Calculated properties

When an O atom (bonded to 2 In, 1 Ga and 1 Zn at 1.92 to 2.18 Å) in underdense amorphous InGaZnO4 of density 5.24 g/cm³ (defect-free, quenched sample 7) is calculated with r²SCAN with semicore states (remark: such values missed their lab check; a learned potential made the glass), the ¹⁷O C_Q is 2.67 MHz.